r2SCAN+rVV10 gives VLaKO<sub>4</sub> in P2<sub>1</sub>/m, no. 11 a crystal density of 3.99 g/cm^3, a formation energy ΔE<sub>cp</sub> relative to the most competing phases of 197 meV atom⁻¹ and an energy of cohesion of 5.92 eV/atom.

DFT (r2SCAN) gives Pt<sub>3</sub>Rb<sub>2</sub>S<sub>4</sub> in Fmmm, no. 69 a calculated smallest direct gap of 1.76 eV.

DFT (PBE) predicts that BeLi<sub>2</sub>Si in F-43m, no. 216 has an E<sub>f</sub> of -0.2 eV/atom.

DFT (r2SCAN) predicts that MgCu<sub>2</sub>CaN<sub>2</sub> in P-4m2, no. 115 has a net magnetization of 0.0 Bohr magnetons per atom.

DFT (r2SCAN) gives cubic Gd<sub>2</sub>O<sub>3</sub> a net magnetization of 0.0 Bohr magnetons per atom.

DFT (r2SCAN) predicts that InCuBaF<sub>7</sub> in C2/c, no. 15 (remark: the magnetic order is undecided) has a net magnetization of 0.0 Bohr magnetons per atom.

r2SCAN+U+rVV10 gives Cr<sub>3</sub>Rb<sub>4</sub>Cl<sub>10</sub> in C2, no. 5 an E<sub>f</sub> of -1.8 eV/atom.

DFT (PBE) predicts that PtLaSi<sub>3</sub> in I4mm, no. 107 has an E<sub>f</sub> of -0.8 eV/atom.

DFT (r2SCAN) gives PdAcYSe<sub>3</sub> in Cmcm, no. 63 a crystal density of 7.40 g/cm^3, a formation energy ΔE<sub>cp</sub> relative to the most competing phases of 25 meV atom⁻¹ and an energy of cohesion of 5.12 eV/atom.

DFT (PBE) gives GaNbSc in P4/nmm, no. 129 an E<sub>f</sub> of -0.4 eV/atom.

r2SCAN+rVV10 gives IrAc<sub>6</sub>I<sub>10</sub> in P-1, no. 2 an E<sub>f</sub> of -1.6 eV/atom.

PBEsol+DMFT at 600 K with a fixed double counting, paramagnetic predicts that InZrCo<sub>2</sub> in Fm-3m, no. 225 (double counting: fixed, kelvin: 600) has a charge gap of the paramagnetic DMFT solution of 0.0 eV, a DMFT quasiparticle mass enhancement m*/m<sub>b</sub> of 2.0, a γ<sub>DMFT</sub> per f.u. of 29.5 mJ/(mol K²), a largest long-lived local moment along one axis in paramagnetic DMFT of 0.5 Bohr magnetons and a maximum instantaneous local moment along a single axis (DMFT) of 1.46 Bohr magnetons.

DFT (PBE) gives Be<sub>3</sub>Ir<sub>2</sub>Ni<sub>2</sub>B in Cmmm, no. 65 a crystal density of 11.45 g/cm^3, a formation energy ΔE<sub>cp</sub> relative to the most competing phases of 45 meV atom⁻¹ and an energy of cohesion of 5.66 eV/atom.

DFT (PBE) predicts that Al<sub>2</sub>Sr in I4<sub>1</sub>/amd, no. 141 has an E<sub>f</sub> of -0.2 eV/atom.

r2SCAN+rVV10 predicts that NiMnAs in P4/nmm, no. 129 has a net magnetization of 0.0 Bohr magnetons per atom.

a learned potential, which relaxed it where DFT didn't predicts that POClF in P-1, no. 2 has a MLIP-relaxed volume of 18.86 Å3/atom, a formation energy from geometry optimization with a machine learning interatomic potential alone of -1.875 eV/atom and a ΔE<sub>hull</sub> from MLFF-only structural relaxation of 52 meV atom⁻¹.

hybrid DFT (HSE06) predicts that Sm2O3 in R-3c (remark: 4f levels left out) has a calculated smallest direct gap of 5.82 eV. When Sm2O3 (cubic, Ia-3) is measured, the band gap is 5.0 eV.

DFT (r2SCAN) predicts that Cs3AgSn4 in Pmmn has a crystal density of 4.60 g/cm^3, a formation energy ΔE<sub>cp</sub> relative to the most competing phases of -32 meV atom⁻¹ and an energy of cohesion of 2.60 eV/atom.

DFT (r2SCAN) predicts that Ni<sub>2</sub>Fe<sub>4</sub>Y<sub>3</sub>Ge<sub>3</sub>Si<sub>3</sub> in Imm2, no. 44 has a lowest energy among non-FM spin configurations, referenced to FM of -13 meV per magnetic atom.

DFT (r2SCAN) gives TaKS<sub>2</sub> in P6<sub>3</sub>/mmc, no. 194 a crystal density of 5.95 g/cm^3, a formation energy ΔE<sub>cp</sub> relative to the most competing phases of 40 meV atom⁻¹ and an energy of cohesion of 5.01 eV/atom.

DFT (r2SCAN) gives MoGdLaO<sub>6</sub> in C222, no. 21 an E<sub>f</sub> of -3.1 eV/atom.

DFT (r2SCAN) predicts that Co<sub>4</sub>La<sub>2</sub>Ge<sub>3</sub>Sb in P4mm, no. 99 has an E<sub>f</sub> of -0.5 eV/atom.

DFT (r2SCAN) gives LiNiH2 in P4/mmm a net magnetization of 0.0 Bohr magnetons per atom.

r2SCAN+rVV10 gives Au<sub>2</sub>NaKO<sub>4</sub> in P-1, no. 2 an average volume per atom of 14 Å3/atom.

DFT (r2SCAN) predicts that CoHF<sub>3</sub> in C2/c, no. 15 has an average volume per atom of 11 Å3/atom.

r2SCAN+U gives Mo<sub>2</sub>V<sub>3</sub>O<sub>13</sub> in C2/m, no. 12 an average volume per atom of 12 Å3/atom.

DFT (r2SCAN) gives CrTiS2 in P21/m a net magnetization of 0.0 Bohr magnetons per atom.

DFT (r2SCAN) gives double perovskite BiLuSr<sub>2</sub>O<sub>6</sub> a calculated smallest direct gap of 2.71 eV.

DFT (r2SCAN) gives Ga<sub>2</sub>Pt<sub>4</sub>GdCs in P-6m2, no. 187 a calculated bandgap energy of 0.0 eV.

r2SCAN+rVV10 gives BiMg<sub>7</sub> in Fm-3m, no. 225 an average volume per atom of 23 Å3/atom.

r2SCAN+U gives Pt<sub>2</sub>PdNiO<sub>6</sub> in Cmmm, no. 65 an E<sub>f</sub> of -0.8 eV/atom.

DFT (r2SCAN) gives Mo<sub>2</sub>Nb<sub>2</sub>O<sub>11</sub> in R-3m, no. 166 an E<sub>f</sub> of -2.4 eV/atom.